Crystal & System & Theory & Remark & S-H bond length (charge state 0) [Å] & Harmonic S-H stretch wavenumber (charge state 0) [cm-1] & Anharmonic S-H stretch wavenumber (charge state 0) [cm-1] & Harmonic S-D stretch wavenumber (charge state 0) [cm-1] & Anharmonic S-D stretch wavenumber (charge state 0) [cm-1] \\
\hline
Si dangling bond (backed by two Si and one O) with added SH near the interface of HfO2 on Si(001) & in the silicon, 0.5 Å away from interface 1 with HfO$_{2}$, top (001) face & r²SCAN & one site in one model; the passivant also bonds to other atoms; this method missed its lab check & 1.345 & 2624 & 2510 & 1884 & 1825 \\